First-principles data

silicon carbodiimide nitride (Si2CN4) (space group Aea2), Ni_C
functional: HSE06 hybrid DFT
remark: this charge state isn't settled
minimum Ni–N interatomic distance in charge state +2: 1.77 Å
distance of the Ni atom from the lattice site, charge +2: 1.35 Å
minimum Ni–N interatomic distance in charge state +1: 1.67 Å
distance of the Ni atom from the lattice site, charge +1: 1.14 Å
minimum Ni–N interatomic distance in charge state 0: 1.69 Å
distance of the Ni atom from the lattice site, charge 0: 1.02 Å